r²SCAN+rVV10 gives one Al atom on a suspended 1H-MoS₂ monolayer having a single upper-face S vacancy, with 2% biaxial tensile strain (at the saddle point for penetration through the sheet) a deformation energy of the sheet of 5.34 eV.
r²SCAN+rVV10 gives single Co atom on Se-deficient freestanding monolayer 1H-WSe₂, one Se atom removed from the top surface (at the saddle point for penetration through the sheet) a deformation energy of the sheet of 2.97 eV.
r²SCAN+rVV10 predicts that one Ni atom on free-standing pristine monolayer GaS (at the transition state for passing through) has a deformation energy of the sheet of 0.52 eV.
r²SCAN+rVV10 predicts that a single Ag atom on unsupported pristine trigonal-prismatic (1H) monolayer MoS₂ at 2% equibiaxial tensile strain (at the saddle point for penetration through the sheet) has a deformation energy of the sheet of 6.41 eV.